Computed values

RuO4 on the (10-15) surface of ruthenium precovered with 14.8 hydrogen atoms per nm², 1.35 nm² cell / rev-vdW-DF2 (remark: the layer rearranges into a higher form than its reference, and a lower one may exist; the layer has a lower arrangement that the search missed) / net Bader charge on the adsorbate: -2.33 e / work function change on adsorption: 0.10 eV / highest harmonic wavenumber of the adsorbate: 522 cm-1
Nb(CH3)3Cl2 adsorbed on Si-terminated NbSi2(10-12) precovered with 5.2 I per nm², 1.53 nm² cell / rev-vdW-DF2 / net Bader charge on the adsorbate: -0.02 e / work function change on adsorption: -0.19 eV / highest harmonic wavenumber of the adsorbate: 3038 cm-1